Simulation summary

Calculations on Au$_{4}$H$_{4}$SeS$_{3}$ (space group Cm, #8) with HSE06+D3(BJ) (remark: doubtful: the cell and its end members may not have kept one structure) yield a formation energy referenced to the Aem2 phases of AuHS and AuHSe of 2.269 meV/atom.